Simulation summary

r2SCAN meta-GGA predicts that the (111) surface of A15 Nb3Al in Pm-3n (ending in half a plane of Al over 3 Nb) has a directionally averaged tensile surface stress of 1.1 N/m.
r2SCAN+rVV10 with HSE06 band edges gives a Mg interstitial in Bi₄Mg₅Ba in P3̄m1, No. 164 (at the allowed chemical potentials that minimize its formation energy) (remark: further charges may be stable) a defect formation energy at the valence band maximum (q = +2) of -0.18 eV, a defect formation energy at the valence band maximum (q = +1) of 0.39 eV and a defect formation energy at the valence band maximum (q = 0) of 0.97 eV.
r2SCAN with HSE06 band edges gives a N interstitial in chalcopyrite SnZnN₂ in I4̄2d, No. 122 (equilibrated with the crystal's decomposition phases) (remark: further charges may be stable) a defect formation energy at the valence band maximum (q = +3) of 1.72 eV, a defect formation energy at the valence band maximum (q = +2) of 1.60 eV and a defect formation energy at the valence band maximum (q = +1) of 2.36 eV.
r2SCAN+rVV10 predicts that the alpha-HgI₂ (001) surface in P4₂/nmc, No. 137 (terminated by I over Hg, from the bulk band edges) has an ionisation energy of 6.2 eV.
HSE06 hybrid DFT predicts that the (11-1) surface of AsS2 in P21 (ending in S over AsS and 2 S, from the bulk band edges) has an ionisation energy of 6.1 eV.
r2SCAN with HSE06 band edges predicts that Mo substituting for vanadium in wakefieldite (VYO₄) (remark: further charges may be stable) has a no. of unpaired electrons for defect charge +1 of 0.00 and a no. of unpaired electrons for defect charge 0 of 1.
r2SCAN meta-GGA predicts that hexagonal perovskite Ir₂NiBa₃O₉ has a total magnetic moment per atom of 0.4 μB/atom.
r2SCAN with HSE06 band edges predicts that the H interstitial in 24R-SiC in R3m, No. 160 has a charge-state transition level (1-/1+) referenced to the VBM of 1.88 eV and a charge-state transition level (1-/1+) under the CBM of 0.73 eV.
r2SCAN with HSE06 band edges predicts that Ni substituting for vanadium in V₂Sr₂O₇ in C2/m, No. 12 (at the allowed chemical potentials that minimize its formation energy) has a defect formation energy at the valence band maximum (q = +2) of 2.79 eV, a defect formation energy at the valence band maximum (q = +1) of 3.67 eV, a defect formation energy at the valence band maximum (q = 0) of 4.65 eV, a defect formation energy at the valence band maximum (q = -1) of 6.88 eV, a defect formation energy at the valence band maximum (q = -2) of 10.05 eV and a defect formation energy at the valence band maximum (q = -3) of 14.43 eV.
r2SCAN meta-GGA gives the (010) surface of SrCa6Ag2 in C2/m (ending in SrCa6Ag2 over SrCa6Ag2) an out-of-plane displacement of outer strontium atoms (positive away from the slab centre) of 0.18 angstrom, an out-of-plane displacement of outer calcium atoms (positive away from the slab centre) of -0.07 angstrom and an out-of-plane displacement of outer silver atoms (positive away from the slab centre) of -0.14 angstrom.
r2SCAN+rVV10 gives a random alloy of LaTe0.233Bi0.767 in Fm-3m a mean separation between nearest-neighbor lanthanum and tellurium atoms of 3.31 angstrom and a mean separation between nearest-neighbor lanthanum and bismuth atoms of 3.29 angstrom.
r2SCAN+rVV10 gives HgAuSe in C2/m a mean atomic volume of 25 Å^3/atom.
r2SCAN meta-GGA gives the Ta₂Hf₂C₃ (100) surface in C2/m, No. 12 (terminated by C over Hf) a work function of 5.8 eV.
r2SCAN+rVV10 gives the TaCu₃Te₃Se (0001) surface in R3m, No. 160 (terminated by Ta over 3 Te, from the bulk band edges) an EA of 2.9 eV.
r2SCAN+rVV10 with HSE06 band edges predicts that a Se vacancy in K₂GeSe₃ in P1̄, No. 2 (2i, frac. coords. 0.37 0.81 0.92, growth conditions minimizing the defect's E_form) (remark: further charges may be stable) has a defect formation energy at the valence band maximum (q = +2) of 0.14 eV, a defect formation energy at the valence band maximum (q = +1) of 0.34 eV and a defect formation energy at the valence band maximum (q = 0) of 0.99 eV.
r2SCAN+rVV10 with HSE06 band edges predicts that F on Se's site in MgZnSe2 in Cm (site 2a at 0.68 0 0.55) has a ZPL (h⁺ capture at q = -1) of 1.89 eV, a relaxation energy for hole capture in charge state -1 of 0.83 eV, an average vibrational quantum for hole capture by a center of charge -1 of 19 meV, a Huang–Rhys factor (lower bound) for hole capture in the -1 charge state of 43.1, a classical nonradiative hole-trapping barrier (defect charge -1 before capture) of 0.34 eV and a peak emission energy Eem for hole capture at charge -1 (if radiative) of 1.06 eV.
r2SCAN meta-GGA predicts that a neutral Sr vacancy in Nb₅Sr₂O₉ in P4/mmm, No. 123 (under strontium-rich conditions) has a formation energy before geometry optimization of 4.03 eV and a variation of the total magnetic moment of 0.0 μ_B.
PBE0 predicts that Hf vacancy in HfO2 in Pca21 (remark: v_Hf can rearrange into a lower defect) has a metastable charge-state transition level (3-/2-) referenced to the VBM of 2.49 eV.
r2SCAN meta-GGA predicts that a neutral P vacancy in CaP3 in P-1 (site 2i at 0.37 0.68 0.89, P-rich) has a defect formation energy of 1.5 eV.
HSE06 hybrid DFT gives Be on B's site next to O on N's site in BN in F-43m (remark: shallow levels aren't counted) an only stable charge state of 0 e.
r2SCAN with HSE06 band edges predicts that a substitutional Sb atom in diamond-cubic Ge (at the allowed chemical potentials that minimize its formation energy) (remark: further charges may be stable) has a defect formation energy at the valence band maximum (q = +1) of 0.39 eV, a defect formation energy at the valence band maximum (q = 0) of 1.16 eV and a defect formation energy at the valence band maximum (q = -1) of 2.57 eV.
r2SCAN with HSE06 band edges predicts that a Cl vacancy in BaSbO₂Cl in Cmcm, No. 63 (at the allowed chemical potentials that minimize its formation energy) has a defect formation energy at the valence band maximum (q = +1) of -0.93 eV.
r2SCAN with HSE06 band edges gives Sn substituting for In in CrVO4-type InPO₄ (at the allowed chemical potentials that minimize its formation energy) a defect formation energy at the valence band maximum (q = +1) of -2.46 eV and a defect formation energy at the valence band maximum (q = -1) of 4.86 eV.
r2SCAN meta-GGA gives an O vacancy neighboring F substituting for O in cubic Y₂O₃ a charge-state transition level (2+/3+) referenced to the VBM of 2.00 eV, a charge-state transition level (1+/2+) referenced to the VBM of 3.17 eV and a charge-state transition level (0/1+) referenced to the VBM of 4.18 eV.
r2SCAN with HSE06 band edges predicts that Al substituting for Si in Ca₄SiN₄ in P2₁/c, No. 14 (remark: further charges may be stable) has a photoluminescence linewidth at room temperature for recombination of a conduction-band electron with the defect in charge state 0 of 0.50 eV.
r2SCAN with HSE06 band edges predicts that Ce on Au's site in AuAsO4 in C2/c (remark: further charges may be stable) has an emission FWHM at room temperature for hole capture in charge state 0 of 0.43 eV.
r2SCAN with HSE06 band edges gives a Cd-on-Bi antisite in CdBiS₂Br in C2/m, No. 12 a no. of unpaired electrons for defect charge +1 of 0.00, a no. of unpaired electrons for defect charge 0 of 1 and a no. of unpaired electrons for defect charge -1 of 0.00.
r2SCAN with HSE06 band edges predicts that a Sb-on-Ba antisite in BaSb₂B₂O₇ in R32, No. 155 (at the allowed chemical potentials that minimize its formation energy) (remark: further charges may be stable) has a ΔHf (EF = E_VBM + Eg/2) of 2.04 eV.
r2SCAN+rVV10 predicts that the (10-1) surface of InTe5 in Cm (ending in half a plane of Te over Te and 2 Te) has a work function of 4.9 eV.
r2SCAN meta-GGA predicts that the (001) surface of V2Al5Ge5 in Cmcm (ending in Al over Ge) has a work function of 4.7 eV.
r2SCAN+U gives the ScNiLa₂O₆ (010) surface in P2₁/c, No. 14 (terminated by O over O and La₂NiScO₂) a directionally averaged tensile surface stress of 2.6 N/m.
r2SCAN with HSE06 band edges gives a Zr-on-Ba antisite in Ba₇ZrB₆O₁₈ in R3̄, No. 148 (position 3a, x/a = 0, y/b = 0, z/c = 0) (remark: further charges may be stable) a no. of unpaired electrons for defect charge +2 of 0.00 and a no. of unpaired electrons for defect charge +1 of 1.